{"compound": "amorphous indium gallium zinc oxide with an atomic ratio of In:Ga:Zn = 1:3:2", "system": "O atom (bonded to 1 In and 2 Ga; 3.67 Å from the defect) at an O vacancy (charge 0; the missing O was bonded to 1 In and 2 Ga; nearest metals Ga at 1.6 Å, Ga at 1.8 Å, In at 2.5 Å, Ga at 3.0 Å and Zn at 3.2 Å)", "method": "LAK on r²SCAN geometries", "remark": "such values missed their lab check; a learned potential made the glass", "¹⁷O quadrupolar coupling constant C_Q [MHz]": 4.47}
{"compound": "orthorhombic MoCo2B4", "space_group": "Immm, no. 71", "method": "TASK", "remark": "not checked against measurements", "ballistic conductance per unit area across the (001) plane [×10¹⁵ S/m²]": 0.396, "ballistic conductance per unit area across the (100) plane [×10¹⁵ S/m²]": 0.517, "ballistic conductance per unit area across the (010) plane [×10¹⁵ S/m²]": 0.592, "ballistic conductance per unit area across the (110) plane [×10¹⁵ S/m²]": 0.576, "ballistic conductance per unit area across the (101) plane [×10¹⁵ S/m²]": 0.514, "ballistic conductance per unit area across the (011) plane [×10¹⁵ S/m²]": 0.582}
{"compound": "a-In-Zn-O (cation ratio In:Zn = 1:2)", "system": "O atom (bonded to 4 Zn; 3.60 Å from the defect) at interstitial H (charge +1; as a hydroxyl; nearest metals Zn at 2.4 Å, Zn at 2.4 Å, Zn at 2.5 Å, Zn at 2.6 Å and In at 2.8 Å)", "method": "r²SCAN", "remark": "not checked against measurements; a learned potential made the glass; without the cell's charged background, about 0.2 eV higher per unit of positive charge; with the core hole its sign may differ", "O 1s binding energy shift in the initial-state approximation, relative to the O mean in the pristine film [eV]": 0.60, "initial-state contribution to the O 1s binding energy shift, referenced to the same atom with no defect present [eV]": 0.01}
{"compound": "protolytic elimination of CH4 from AlH(CH3)I + HI to form AlHI2 in the gas phase", "method": "ωB97X-D3(BJ)", "Al-I bond length in the first product (bond formed by the reaction) [Å]": 2.44, "MBO of the newly formed Al–I bond in product 1": 1.25, "q_Al (Hirshfeld, product 1) [e]": 0.41, "length of the new hydrogen–carbon bond in the second reaction product [Å]": 1.10, "Mayer bond order of the new H-C bond in the second product": 1.00}
{"compound": "α-cristobalite SiO2(101) with 4.9 Q³ silanols/nm²", "system": "surface O atom (bonded to H and Si, and to Ga of the adsorbate; donating an H bond to O; 0.1 Å below the adsorbate-free surface's top heavy atom) beside the adsorbed product of the step O-GaEt2* → O-GaHEt* + CH2=CH2 (earlier: GaEt3 binds at O-H and loses Et as C2H6), coverage 0.61 per nm²", "method": "r²SCAN on r²SCAN+rVV10 geometries", "remark": "the product may have lower forms", "ground-state QTAIM charge of O [e]": -1.46, "final-state partial charge on O from Bader analysis, including the charge of the core hole [e]": -0.89}
{"compound": "amorphous GeO2 network", "system": "one N2 molecule, at one cell's bottleneck, in a ring of 8 Ge and 8 O atoms, centred 1.38 Å from the nearest atom of the undisturbed glass, closest contact N to O 2.63 Å", "method": "transition-state theory on r²SCAN+rVV10", "remark": "not checked against measurements; a learned potential made the glass; bonds of the glass change; uncertain by an order of magnitude or more; a real film may be far more permeable", "log₁₀[P/(mol m⁻¹ s⁻¹ Pa⁻¹)] (that cell, dilute gas, 25 °C)": -37.9, "log₁₀[P/(mol m⁻¹ s⁻¹ Pa⁻¹)] (that cell, dilute gas, 200 °C)": -29.4, "log₁₀[P/(mol m⁻¹ s⁻¹ Pa⁻¹)] (that cell, dilute gas, 400 °C)": -25.1}
{"compound": "Si(100)(2×1)-Cl, one Cl atop each dimer atom", "system": "etch step (*Si)2SnCl2 + Cl(g) → (*Si)SnCl3 + *Si• (Cl• breaking the Sn-Si back bond, from the Sn side; once the site has reacted with 1 Cl2; Sn in place of the reacting Si atom), 1.18 nm² cell", "method": "HSE06-D3(BJ)//r²SCAN+rVV10", "remark": "this method missed its lab check on barriers; a structure isn't fully relaxed; includes the strain of a crowded layer; its electronic state is in doubt; semilocal DFT tends to lower or remove radicals' barriers", "activation energy from the adsorbed state [eV]": 0.14, "reverse activation barrier, E_a,rev [eV]": 1.47, "overall activation barrier (maximum energy increase from any state to a subsequent one) [eV]": 0.14}
{"compound": "monoclinic HfO2(-111) fluorinated to 18.3 F atoms/nm²", "system": "C atom (bonded to H, 2 C and Zr; one of 5 alike) of intact adsorbed ZrCp(NMe2)3, coverage 0.76 per nm²", "method": "r²SCAN+rVV10", "remark": "the surface is metastable, as it has a lower form; partly dissociated, with a bond stretched by over 18%; a bond of the surface opens", "r(C-H) [Å]": 1.08, "smallest bonded C–C distance [Å]": 1.41, "largest bonded C–C distance [Å]": 1.42, "r(C-Zr) [Å]": 2.51, "vertical distance above the highest heavy atom of the adsorbate-free surface [Å]": 3.5}
{"compound": "corundum (Al2O3)", "system": "complex formed by a zinc dopant on an aluminum site and a hafnium dopant on an aluminum site (Zn_Al–Hf_Al), charge +1, spin 1/2, about C1 symmetry, nucleus: Al with 6 O at 1.83 to 1.99 Å, 1.95 Å from the atom with the most spin", "method": "HSE", "remark": "HSE06, which gave the structure, may spread the hole too far", "e²qQ/h of ²⁷Al [MHz]": 3.04, "quadrupolar asymmetry parameter η_Q": 0.57, "net unpaired spin inside the atomic Voronoi polyhedron [electrons]": -0.004, "s-orbital spin population in the atom's PAW sphere [electrons]": -0.002, "integrated p spin density inside the atomic PAW sphere [electrons]": -0.002}
{"compound": "aqueous [Cu(H2PO4)2(H2O)]⁻", "system": "trigonal planar, singlet, ligand bound by 2 phosphoryl O, protonated at phosphoryl O ×4; ligand, in any protonation state: phosphate", "method": "B3LYP-D4/C-PCM with no outer waters", "harmonic wavenumber of the highest-frequency mode [1/cm]": 3832}
{"compound": "gaseous Cr(CO)4(NMe3)", "system": "name: tetracarbonyl(trimethylamine)chromium", "method": "ωB97X-D3(BJ)", "Hirshfeld atomic charge of Cr [e]": 0.24, "lowest Hirshfeld charge on any carbonyl ligand [e]": -0.16, "most positive stockholder (Hirshfeld) charge on a single carbon monoxide ligand [e]": -0.10, "total Hirshfeld charge on trimethylamine (NMe3) [e]": 0.27}
{"compound": "H interstitial near the Ge(111) interface with GeO2", "system": "5.8 Å into the amorphous GeO2 from interface 1, bonded to 1 O at charge +1, bonded to 1 O at charge -1", "method": "HSE", "remark": "one site in one model; one charge is only metastable; includes a wider rearrangement of the stack; the H stays a proton, with its electrons on the stack's own atoms; its depth differs with its charge; this method missed its lab check; includes rebonding", "total mass-weighted displacement, +1/0 [amu^½ Å]": 21.2}